DFT results

## Au on Si's site with added H near the interface of HfO2/SiO2 on Si0.75Ge0.25(001) strained to Si, 3.0 Å into the Si0.75Ge0.25 from interface 1, the upper (001) face of Si0.75Ge0.25 against SiO2
HISS results
remark: one site in one model; not checked against measurements
Et − Ev (0/-1), Si0.75Ge0.25: 0.66 eV